PdSn (Pnma), (110) surface, 5.0 Å film
functional: r²SCAN
surface energy per unit area: 1.00 J/m2

(10-11) Au$_{2}$Ni$_{3}$Sn$_{2}$ surface (R-3m), 11.0 Å slab
functional: HSE12s
E$_{vac}$ − E$_{F}$: 4.59 eV

(100) AuCu$_{5}$ surface (Cmmm), 11.0 Å slab
functional: DFT-LDA
density of states N(E) averaged over approximately E$_{F}$ ± 0.2 eV: 0.297 states/eV per atom

(001) CaPtGe surface (P2$_{1}$/c), 10.5 Å slab
functional: r²SCAN
avg. NN distance r$_{NN}$: 2.583 angstrom
distance between the top and bottom atomic planes of the slab: 9.244 angstrom
shortest nearest-neighbor distance: 2.384 angstrom

Cs$_{3}$IrO$_{4}$ (I4/mmm), substitutional Pt impurity at the Ir site, 1/4 substitution
functional: HSE
theoretical max. energy gap near E$_{F}$: 1.763 eV
theoretical HOMO-LUMO gap: 1.763 eV
total magnetization of the cell: 9 Bohr magnetons
maximum site-projected spin moment: 1.023 Bohr magnetons

BaAu2InBi (I-4m2)
functional: r²SCAN+D3(BJ)-ATM+SOC
remark: doubtful: it includes the strain energy of another functional's geometry
formation energy: -0.57 eV atom⁻¹

TaSnS$_{3}$Se (P3m1), neutral S monovacancy (site 2 of 3), 24-atom host supercell
functional: rVV10
remark: doubtful
density of states N(E) averaged over approximately E$_{F}$ ± 0.4 eV: 0.347 states/eV per atom

(11-20) InGa$_{4}$Bi surface (P6/mmm), 11.8 Å slab
functional: HSE
remark: doubtful
density of states N(E) averaged over approximately E$_{F}$ ± 0.2 eV: 0.411 states/eV per atom

BaInP (Pnma)
functional: optB88-vdW
remark: doubtful: it includes the strain energy of another functional's geometry
formation energy: -0.90 eV atom⁻¹

Sr$_{2}$RhAuC (P4/mmm)
functional: GGA-PBEsol
volume per atom: 22.3 A^3/atom

Ca4Al6O13 (I-43m), Ag substituting for Ca, 1 in 8
functional: r²SCAN
substitution energy: 7.58 eV

VPt$_{8}$, thin film exposing the (110) face, film thickness ~12 Å
functional: r²SCAN
density of states N(E) averaged over approximately E$_{F}$ ± 0.2 eV: 1.031 states/eV per atom